Q: What does RPBE//rev-vdW-DF2 give for on Ru(0001), the step Ru(cyclo-CH2CHCHCHCHCH)(a) → Ru(a) + cyclo-CH2CHCHCHCHCH(a) (remark: this method puts whole depositions too far uphill)?
A: The reaction energy (each species adsorbed separately) is -0.35 eV.

Task: estimate the RPBE//rev-vdW-DF2 result for the MoH2 + H → MoH + H2 reaction with all species adsorbed on Mo(321) (remark: this method puts whole depositions too far uphill).
Answer: reaction energy (each species adsorbed separately) 0.93 eV